First-principles data

H-terminated 3C-SiC(001)-(2×1), neutral Ga atom on Si's site, surface supercell of 1.52 nm²; RPBE//r2SCAN+rVV10 (remark: r2SCAN+rVV10 missed its lab check; a carrier lies partly on the slab's underside); segregation energy from the ninth atomic layer to the top atomic layer (negative if favourable): -0.67 eV; segregation energy from the ninth atomic layer to the third atomic layer (between the dimer rows) (negative if favourable): 0.11 eV; segregation energy from the ninth atomic layer to the third atomic layer (under a dimer row) (negative if favourable): -0.03 eV; segregation energy from the ninth atomic layer to the top atomic layer, with that site's H gone to the gas as ½ H2 (negative if favourable): -0.99 eV
amorphous InGaZnO_x (In/Ga/Zn molar ratio 5/1/6), O atom (bonded to 1 In and 3 Zn; 3.19 Å from the defect) at interstitial H (charge -1; as H on metal; nearest metals Zn at 1.6 Å, In at 2.0 Å, In at 3.3 Å, In at 3.3 Å and Zn at 3.4 Å); HSE06 on r2SCAN geometries (remark: such values missed their lab check; a learned potential made the glass; usually not the lowest form at this charge; the sign means little, as η is near 1); quadrupole coupling C_Q of ¹⁷O: 1.90 MHz
gaseous SnMe4, name: tetramethyltin; G0W0@ωB97X-D3(BJ)//ωB97X-D3(BJ); binding energy of occupied level 1 (counted from the highest, with levels of like energy grouped): 10.1 eV
O dangling bond (backed by one Si) near the interface of SiO2 on 3C-SiC(001), 3.6 Å from interface 1 on the amorphous SiO2 side; HSE06 hybrid DFT (remark: one site in one model; shallow levels aren't counted; its depth differs with its charge); stable charge with the Fermi level at the VBM of 3C-SiC: 0.00 e; stable charge with the Fermi level at the CBM of 3C-SiC: -1 e